We ran r2SCAN+rVV10 on a surface Mg atom (bonded to 5 O, and to Cl of the adsorbate; 0.1 Å above the adsorbate-free surface's top heavy atom; one of 3 alike) beside intact adsorbed BCl3 on bare MgO(100) surface (at a coverage of 0.71/nm²) (remark: a bond of the surface opens) and found that its smallest bonded Mg–O distance is 2.02 angstrom, its d_max(Mg–O) is 2.25 angstrom and its substrate–adsorbate bond distance d(Mg–Cl) is 2.71 angstrom.